Simulation summary

formula; system; theory; remark; core-level O 1s binding energy (from the vacuum level of the adsorbate-free surface, calibrated to one measured line) [eV]; core-level O 1s binding-energy shift (relative to the substrate's own line) [eV]; initial-state part of the O 1s shift (relative to the substrate's own line) [eV]; final-state (screening) part of the O 1s shift (relative to the substrate's own line) [eV]
hydroxylated monoclinic HfO2(-111) surface (2.3 terminal OH/nm², 2.3 bridging OH/nm²); "surface O atom (bonded to Hf, and to Mo of the adsorbate; accepting an H bond from O; level with the adsorbate-free surface's top heavy atom) beside the adsorbed product of the step O-H* + Mo(NtBu)2(NMe2)2 → O-Mo(NtBu)2(NMe2)* + HNMe2, coverage 0.76 per nm²"; r2SCAN ΔSCF on r2SCAN+rVV10 geometries; "its lab check passed, but had no case like this; the product may have lower forms"; 535.15; -0.06; 0.28; -0.34